Within RPBE//r2SCAN+rVV10, the reaction Hf(OCH3)3* + F* + CH3OH(g) → Hf(OCH3)4* + HF(g) at the added Hf atom (originally bonded to 6 F) on HfF<sub>4</sub>(100) carrying one additional HfF<sub>4</sub> formula unit (1.52 nm^2 surface supercell) (remark: not checked against measurements) is found to have a reaction energy of the ligand's uptake of 1.26 eV.
The reaction Zr(CF3COO)2* + F* + CF3COOH(g) → Zr(CF3COO)3* + HF(g) at a top Zr atom (originally bonded to 6 F; already out on the surface, 6.4 Å from its lattice site) on fluorinated monoclinic ZrO2(-111), with 18.0 F per nm² (in a rebuilt form of the surface, 1.33 nm² cell) was studied in RPBE//r2SCAN+rVV10 (remark: not checked against measurements; includes a rearrangement of the surface; the surface has many rebuilt forms, and lower ones may exist; the surface is metastable, as it has a lower form), where its reaction energy of the ligand's uptake equals 0.50 eV.
The reaction In* + N2H4(g) → In(N2H4)* at a top In atom (originally bonded to 6 F) on InF<sub>3</sub> (01-12) (1.17 nm^2 surface supercell) was studied in rev-vdW-DF2//r2SCAN+rVV10 (remark: not checked against measurements), where its reaction energy of the ligand's uptake equals -1.49 eV.
Within RPBE//r2SCAN+rVV10, the reaction Al(CO)* + CO(g) → Al(CO)2* at a top Al atom (originally bonded to 6 F) on α-AlF3(01-12) at its sixfold site (1.92 nm² cell) (remark: not checked against measurements; a state may be metastable) is found to have a reaction energy of the ligand's uptake of 2.30 eV.
The reaction Pb* + F* + H(Me2amd)(g) → Pb(Me2amd)* + HF(g) (Me2amd = N,N'-dimethylacetamidinate) at a top Pb atom (originally bonded to 7 F) on beta-PbF<sub>2</sub> (111) (1.35 nm^2 surface supercell) was studied in ωB97M-V//r2SCAN+rVV10 (remark: not checked against measurements; may include a rearrangement of the surface), where its reaction energy of the ligand's uptake equals 0.74 eV.
Within rev-vdW-DF2//r2SCAN+rVV10, the reaction Ga* + F* + SiI4(g) → GaI* + SiFI3(g) at the added Ga atom (originally bonded to 6 F) on GaF3(01-12) with one added GaF3 unit (2.01 nm² cell) (remark: not checked against measurements) is found to have a reaction energy of the ligand's uptake of -1.05 eV.
Within HSE06-D3(BJ)//r2SCAN+rVV10, the reaction Sn(acnac)2* + Hacnac(g) → Sn(acnac)3* + H* (on O) (acnac = 4-iminopent-2-en-2-olate) at a top Sn atom (originally bonded to 5 O) on bare rutile SnO2(110) (1.29 nm² cell) (remark: not checked against measurements; a state may be metastable; crowded by its periodic images; sensitive to the slab's thickness) is found to have a reaction energy of the ligand's uptake of -1.60 eV.
The reaction Sn(NMe2)3* + F* + HNMe2(g) → Sn(NMe2)4* + HF(g) at a top Sn atom (originally bonded to 6 F) on SnF<sub>4</sub> (001) (1.65 nm^2 surface supercell) was studied in r2SCAN+rVV10 (remark: not checked against measurements; a state may be metastable), where its reaction energy of the ligand's uptake equals 0.82 eV.
Within r2SCAN+rVV10, the reaction Al* + DME(g) → Al(DME)* (DME = 1,2-dimethoxyethane) at a top Al atom (originally bonded to 3 F and 3 O) on fluorinated (0001)-oriented alpha-phase Al<sub>2</sub>O<sub>3</sub>, fluorine areal density 10.2×10¹⁴ cm⁻² (rebuilt surface structure, A<sub>cell</sub> = 1.37 nm²) (remark: not checked against measurements; a state may be metastable; the surface has many rebuilt forms, and lower ones may exist) is found to have a reaction energy of the ligand's uptake of -2.49 eV.
The reaction Si* + F* + Zn(C2H5)2(g) → Si(C2H5)* + ZnF(C2H5)(g) at a top Si atom (originally bonded to 3 N and 1 F) on F/NH-terminated β-Si<sub>3</sub>N<sub>4</sub>(0001) (6.0 F/nm², 6.0 NH/nm²) (1.50 nm^2 surface supercell) was studied in RPBE//r2SCAN+rVV10 (remark: not checked against measurements), where its reaction energy of the ligand's uptake equals 0.63 eV.
Within r2SCAN+rVV10, the reaction BaI* + F* + SiI4(g) → BaI2* + SiFI3(g) at a top Ba atom (originally bonded to 7 F) on BaF<sub>2</sub> (111) (1.48 nm^2 surface supercell) (remark: not checked against measurements; a state may be metastable) is found to have a reaction energy of the ligand's uptake of -0.75 eV.
The reaction Co(hfac)* + F* + Hhfac(g) → Co(hfac)2* + HF(g) at a top Co atom (originally bonded to 5 F) on CoF<sub>2</sub> (110) (1.25 nm^2 surface supercell) was studied in r2SCAN+rVV10 (remark: not checked against measurements), where its reaction energy of the ligand's uptake equals 0.17 eV.
Within rev-vdW-DF2//r2SCAN+rVV10, the reaction Cr* + F* + H(Me2amd)(g) → Cr(Me2amd)* + HF(g) (Me2amd = N,N'-dimethylacetamidinate) at a top Cr atom (originally bonded to 5 F) on fivefold site of CrF<sub>3</sub>(01-12) (1.27 nm^2 surface supercell) (remark: not checked against measurements; its electronic state is in doubt) is found to have a reaction energy of the ligand's uptake of -1.53 eV.
The reaction Hf* + F* + Hacac(g) → Hf(acac)* + HF(g) at a top Hf atom (originally bonded to 6 F) on non-crystalline HfOF<sub>2</sub> (1.39 nm^2 surface supercell) was studied in ωB97M-V//r2SCAN+rVV10 (remark: not checked against measurements; one site of one small amorphous model), where its reaction energy of the ligand's uptake equals -0.74 eV.
Within HSE06-D3(BJ)//r2SCAN+rVV10, the reaction Ni(C2H5)* + Cl* + C2H6(g) → Ni(C2H5)2* + HCl(g) at the added Ni atom (originally bonded to 4 Cl) on NiCl<sub>2</sub>(10-14) carrying one additional NiCl<sub>2</sub> formula unit (1.44 nm^2 surface supercell) (remark: not checked against measurements) is found to have a reaction energy of the ligand's uptake of 1.85 eV.
Within rev-vdW-DF2//r2SCAN+rVV10, the reaction TiH2* + F* + H2(g) → TiH3* + HF(g) at a top Ti atom (originally bonded to 4 O and 2 F) on fluorinated anatase TiO<sub>2</sub>(101) at 10.3 F/nm² (1.16 nm^2 surface supercell) (remark: not checked against measurements; a state may be metastable) is found to have a reaction energy of the ligand's uptake of 2.48 eV.